Within HSE06 hybrid DFT, tetragonal SnHgCu₂Te₄ (space group I4̄2m, #121) (uniaxial [001] strain of +2.4%) is found to have a calculated lowest direct band-gap energy E$_{dir}$ of 0.321 eV.
Ge3Si3N8 (space group R3) (+3% uniaxial strain along [0001], other dimensions held) was studied in HSE06 hybrid DFT, where its calculated lowest direct band-gap energy E$_{dir}$ equals 4.479 eV, its strain energy per atom equals 13.72 meV atom⁻¹ and its σ$_{uniaxial}$ (tensile > 0) equals 14.25 GPa.